DFT results

| compound | system | functional | remark | result |
|---|---|---|---|---|
| a-Si3N4 surface bearing 4.3 NH2 groups and 4.3 NH groups per nm² | reaction Ru(C6H6)(chd) → Ru(C6H6)* + chd (Ru(C6H6)(chd) = (benzene)(1,3-cyclohexadiene)ruthenium) at a full inhibitor layer of acetylacetone (enol) (bound by Hacac + NH2* → C5H7O2* + NH3; 3.4 per nm²), 1.16 nm² cell, gas at 10 Pa | transition-state theory on optB88-vdW//r2SCAN+rVV10 | not checked against measurements; a structure isn't fully relaxed; from a constrained structure, not a true saddle; its edge-sharing tetrahedra may be unusually reactive; one patch of a glass that a learned potential made; other bonds change too; the final products' energy is unknown; the slab has a lower form; with estimated vibrations | base-10 logarithm of the per-site net rate in s⁻¹ at 150 °C, assuming no competing reactions -78.6; base-10 logarithm of the per-site net rate in s⁻¹ at 250 °C, assuming no competing reactions -63.7; base-10 logarithm of the per-site net rate in s⁻¹ at 350 °C, assuming no competing reactions -53.6 |
| m-ZrO2 | Si_Zr defect, in its lowest form at each charge | r²SCAN | not checked against measurements | V_rel (q = +1, E_F = VBM) 9.3 Å^3; relaxation volume for q = +1, E_F at the CBM 9.5 Å^3 |
| process MoCl5(AsH3)(g) + e⁻ → MoCl4(AsH3)(g) + Cl⁺(g) + 2e⁻ | - | B2GP-PLYP-D3(BJ)//ωB97X-D3(BJ) | not checked against measurements | reaction threshold energy from thermochemistry at 0 K 14.88 eV |
| amorphous In-Ga-Zn oxide (In:Ga:Zn = 1:3:2) | O atom (neighbours Ga at 1.83 Å (which has 4 O), Ga at 1.83 Å (5 O), Zn at 1.89 Å (4 O)), defect-free, quenched sample 4, 1 eV broadening, energy scale calibrated to ZnO's measured peak | LAK with a full core hole on r2SCAN geometries | not checked against measurements; a learned potential made the glass | O K-edge XAS peak cross-section (1st of 2 peaks) 1.38 Mb; O K-edge XAS intensity at the top of peak 2 of 2 (as a cross section) 0.66 Mb |
| bond breaking in a free PdS molecule to give neutral Pd and S atoms | - | PBE0-D3(BJ)//ωB97X-D3(BJ) | not checked against measurements | 0 K bond dissociation energy 2.75 eV |
| AlN(0001) with 75% of the surface Al atoms terminated by NH2 and 25% by NH3, after replacement of 6.0 NH2/nm² with Br | 1.00 nm² cell | r2SCAN+rVV10 | a rebuilt layer, which a real surface needn't reach; from a provisional projection; the polar slab has an unscreened field | ICOHP(Br-Al), mean for added Br bonded to 1 Al -5.64 eV; mean bromine–aluminum bond order (ICOBI) for added bromine bound to 1 Al 0.73 |
| aqueous cleavage of the Sn-O bond of Sn(OH)3-OGa(OH)2(H2O) (a cluster model of an oxide of In, Ga, Zn or Sn, such as IGZO or ITO) by HCl | 3 further explicit waters, etchant at 1 mol/L, its parts already together, an alternative to the lowest path found, a path on which the metal first binds the new group | PBE0-D3(BJ)/SMD//B3LYP-D4 | this method missed its lab check; the metal has fewer neighbors than in many solids, so may react far more easily than its film; the metal may hold too few waters; ωB97M-V's barriers on metals are below measured ones; forms with a further bridge, which can be much lower, were left out | Gibbs free energy barrier at 25 °C (largest rise from the reactants or any preceding minimum) 43.5 kJ mol⁻¹ |
| formation of adsorbed Cp and SiCl3 from adsorbed cyclo[CH(SiCl3)CHCHCHCH] on silicon-terminated C49-TiSi2(021) (axis convention a < c < b) | - | r2SCAN+rVV10//rev-vdW-DF2 | not checked against measurements | energy change of the surface reaction, each species adsorbed on its own -0.14 eV |
| freestanding HfO2 membrane with (101) faces and 8 cation layers, derived from the polar oIII polymorph (Pca2_1) | polar axis c, 1×2 cell, with 3 × (OH⁻ added on the positive face and H⁺ added on the negative face) per 73 Å² cell | r2SCAN+rVV10 | not checked against measurements | bond length averaged over cation layer 1 counting inward from the face toward which the polarization points 2.098 angstrom; bond length averaged over cation layer 2 counting inward from the face toward which the polarization points 2.154 angstrom; bond length averaged over cation layer 3 counting inward from the face toward which the polarization points 2.158 angstrom; bond length averaged over cation layer 4 counting inward from the face toward which the polarization points 2.135 angstrom; bond length averaged over cation layer 5 counting inward from the face toward which the polarization points 2.131 angstrom; bond length averaged over cation layer 6 counting inward from the face toward which the polarization points 2.130 angstrom |
| am-InGaZnO4 | O atom (bonded to 1 In and 3 Zn; 2.65 Å from the defect) at interstitial H (charge -1; as a hydroxyl; nearest metals Zn at 2.4 Å, Ga at 2.4 Å, Zn at 2.5 Å, In at 2.7 Å and In at 2.8 Å) | LAK on r2SCAN geometries | such values missed their lab check; a learned potential made the glass; metals trap two of the electrons, and in HSE06 such forms are almost never as stable as charge +1 | NQCC C_Q for ¹⁷O 1.91 MHz |
| pair of neutral Cl and Pt atoms in vacuum | lowest electronic state found, relative to the separate atoms | scalar-relativistic PBE0 | not checked against measurements | two-body interaction energy at 0.3 Å separation 7712.1 eV; two-body interaction energy at 0.35 Å separation 5176.2 eV; two-body interaction energy at 0.4 Å separation 3585.0 eV; two-body interaction energy at 0.45 Å separation 2532.4 eV; two-body interaction energy at 0.5 Å separation 1828.5 eV; two-body interaction energy at 0.6 Å separation 1018.5 eV |
| surface reaction CH2OH(ads) → HCHO(ads) + H(ads) on the Mo/N-terminated (001) plane of β-Mo2N | - | harmonic transition-state theory on RPBE//rev-vdW-DF2 | - | lg(k_rev/s⁻¹) at 300 °C, site-normalised, unit coverages 1.1 |